DFT results

According to ωB97M-V//ωB97X-D3(BJ), F-atom loss on electron ionization of gaseous SiH$_3$F (products: SiH$_3$⁺ + F + 2 e⁻) (remark: not checked against measurements) has a thermochemical threshold E$_{th}$(0 K) of 14.42 eV.
According to r2SCAN-D4//ωB97X-D3(BJ), the gas-phase dissociative ionization e⁻ + MoCl4(OtBu) → MoCl4 + OtBu⁺ (rearranged) + 2 e⁻ (remark: not checked against measurements) has a thermochemical threshold E$_{th}$(0 K) of 8.44 eV.
According to PBE0-D3(BJ)//ωB97X-D3(BJ), the gas-phase ion-pair formation e⁻ + SiPhF3 → SiF3⁻ + Ph⁺ + e⁻ (remark: not checked against measurements) has a thermochemical threshold E$_{th}$(0 K) of 10.49 eV.
According to B2GP-PLYP-D3(BJ)//ωB97X-D3(BJ), H-atom loss on electron ionization of gaseous C$_2$H$_2$ (products: C$_2$H⁺ + H + 2 e⁻) (parent molecule: acetylene) (remark: this method's mean absolute error is over its lab check's limit) has a thermochemical threshold E$_{th}$(0 K) of 17.23 eV.
At the r2SCAN-D4//ωB97X-D3(BJ) level, the gas-phase dissociative ionization e⁻ + GaEtCl → GaEt + Cl⁺ + 2 e⁻ (remark: not checked against measurements) shows a thermochemical threshold E$_{th}$(0 K) of 16.31 eV.
According to PBE0-D3(BJ)//ωB97X-D3(BJ), the gas-phase dissociative ionization e⁻ + Ga(OEt)3 → Ga(OEt)2⁺ + OEt + 2 e⁻ (remark: not checked against measurements; a structure keeps a stray imaginary mode) has a thermochemical threshold E$_{th}$(0 K) of 10.48 eV.
According to B2GP-PLYP-D3(BJ)//ωB97X-D3(BJ), the gas-phase dissociative electron attachment e⁻ + AlHF → AlH + F⁻ (remark: not checked against measurements) has a thermochemical threshold E$_{th}$(0 K) of 1.95 eV.
According to B2GP-PLYP-D3(BJ)//ωB97X-D3(BJ), the gas-phase dissociative ionization e⁻ + Ga(OMe) → Ga⁺ + OCH3 + 2 e⁻ (remark: not checked against measurements) has a thermochemical threshold E$_{th}$(0 K) of 10.10 eV.
At the r2SCAN-D4//ωB97X-D3(BJ) level, the gas-phase dissociative ionization e⁻ + AlMe2(SiCl3) → AlMe2 + SiCl3⁺ + 2 e⁻ (remark: not checked against measurements) shows a thermochemical threshold E$_{th}$(0 K) of 10.91 eV.
According to PBE0-D3(BJ)//ωB97X-D3(BJ), the appearance of Br⁺ from gaseous NiOBr under electron impact (co-products: NiO + 2 e⁻) (remark: not checked against measurements) has a thermochemical threshold E$_{th}$(0 K) of 14.87 eV.
According to PBE0-D3(BJ)//ωB97X-D3(BJ), the gas-phase dissociative ionization e⁻ + Sn(NEtMe)4 → Sn(NEtMe)3⁺ + NEtMe + 2 e⁻ (remark: not checked against measurements) has a thermochemical threshold E$_{th}$(0 K) of 8.29 eV.
According to ωB97M-V//ωB97X-D3(BJ), the reaction V(SiH$_3$)$_3$(g) + e⁻ → V(SiH$_3$)$_2$(g) + SiH$_3$⁻(g) (remark: not checked against measurements) has a thermochemical threshold E$_{th}$(0 K) of 0.09 eV.
According to r2SCAN-D4//ωB97X-D3(BJ), the gas-phase dissociative ionization e⁻ + HfCpF3 → HfF3⁺ + Cp + 2 e⁻ (remark: not checked against measurements) has a thermochemical threshold E$_{th}$(0 K) of 12.24 eV.
According to CCSD(T)//ωB97X-D3(BJ), F-atom loss on electron ionization of gaseous MoF$_3$(NH$_2$) (products: MoF$_2$(NH$_2$)⁺ + F + 2 e⁻) (remark: not checked against measurements) has a thermochemical threshold E$_{th}$(0 K) of 12.93 eV.
According to ωB97M-V//ωB97X-D3(BJ), the gas-phase ion-pair formation e⁻ + AlCl(SMe) → AlCl⁺ + SMe⁻ + e⁻ (remark: not checked against measurements) has a thermochemical threshold E$_{th}$(0 K) of 9.09 eV.
According to B2GP-PLYP-D3(BJ)//ωB97X-D3(BJ), the gas-phase dissociative electron attachment e⁻ + GaCl2(NMe2) → GaCl(NMe2)⁻ + Cl (remark: not checked against measurements) has a thermochemical threshold E$_{th}$(0 K) of 2.04 eV.